DFT results

With DFT (r2SCAN), we obtain for Rh₂AgZn₃ (space group P4/mmm) a density of states within about 0.4 eV of the Fermi energy of 0.275 states/eV per atom.
With BEEF-vdW, we obtain for the point defect V_N⁰ (site 1 of 2) in Sc₂N (space group R3̄m) (24-site supercell) a density of states within about 0.4 eV of the Fermi energy of 0.951 states/eV per atom.